{"compound": "BaGa2Ge2", "space_group": "I4/mmm", "method": "r2SCAN", "theoretical bandgap [eV]": 0.00}
{"compound": "CoIr", "space_group": "Pnma, No. 62", "method": "HSE06", "theoretical bandgap [eV]": 0.00}